First-principles data

Within DFT-HSE06, rhombohedral Ag3 Hf1 Te8 Y3 [No. 166] is found to have a calculated band gap of 1.12 eV.